Compound & System & Theory & Remark & Rise in G at 25 °C evaluated between the same two points as the ωB97M-V barrier [kJ mol⁻¹] \\
\hline
Si-O bond-breaking step in wet etching of low-k SiCOH (modeled by the Si(CH$_{3}$)$_{2}$(OH)-OSi(OH)$_{3}$ cluster) by HF in water & 3 further explicit waters, etchant at 1 mol/L, associative path & B3LYP-D4/C-PCM & this method missed its lab check & 83.4 \\